copper at the coincidence-lattice interface of molybdenum (110) with the nitrogen-terminated (0001) face of WC-type TaN, substituting on the most open Mo site, one solute atom per 1.05 nm², matched at 15:14 surface cells, rotated by 0.4°, TaN strained by 1.4% and -0.7%
functional: r2SCAN
remark: not checked against measurements; an idealized interface, with no sites tried inside the TaN
dopant or impurity segregation energy, bulk Mo substitutional site as zero (negative if trapped): -0.20 eV

cubic O<sub>3</sub>Y<sub>2</sub>, Co-for-Y substitution, charge +2, spin 3, on the Y site with 6 O at a mean 2.28 Å, about C1 symmetry, nucleus: Co with 4 O at 1.83 to 1.85 Å, part of the defect and with the most spin
functional: r2SCAN on HSE06 geometries
remark: transition-metal guests' couplings missed their lab check; a lower, rearranged state exists; the orbital term is left out, and may be large; in a test radical the isotropic part was over 25% off the all-electron value
isotropic hyperfine coupling constant of ⁵⁹Co: -112 MHz
⁵⁹Co dipolar hyperfine term A<sub>dip</sub> (A<sub>∥</sub> = A<sub>iso</sub> + 2A_dip): 0.69 MHz

bare Ta(110), ordered monolayer of the carboxylic acid C12H22O2 (R-COOH → RCOO* + ½ H2, R = undec-10-enyl), 4.35 molecules per nm², 1 per cell
functional: rev-vdW-DF2
remark: not checked against measurements
bare-surface work function Φ<sub>0</sub>: 4.98 eV

cleavage of the Zr–O bond by H<sub>3</sub>PO<sub>4</sub> in water for the Zr(OH)<sub>3</sub>-OZr(OH)<sub>3</sub> cluster model of ZrO<sub>2</sub>, alternative path (not the lowest found) with the incoming ligand adding to the metal first, 2 extra explicit waters, 1 M etchant
functional: r2SCAN-D4/SMD//B3LYP-D4
remark: this method missed its lab check; the metal has fewer neighbors than in many solids, so may react far more easily than its film; the metal may hold too few waters; ωB97M-V's barriers on metals are below measured ones; forms with a further bridge, which can be much lower, were left out
ΔG‡ at 25 °C (maximum rise in G from the reactants or any prior minimum): 54.1 kJ mol⁻¹